First-principles data

With r2SCAN, we obtain for Ti hopping between interstitial positions in bixbyite Y2O3 (path: the lowest for long-range travel, charge +2) (remark: the supercell may bias an open shell's anisotropy; not checked against measurements) a slope of the migration barrier with tensile biaxial strain in the (001) plane (minimum over orientations) of -92 meV/%, a slope of the migration barrier with tensile biaxial strain in the (001) plane (maximum over orientations) of 18 meV/%, a slope of the migration barrier with tensile strain under uniaxial stress along [110] (minimum over orientations) of -97 meV/% and a slope of the migration barrier with tensile strain under uniaxial stress along [110] (maximum over orientations) of 65 meV/%.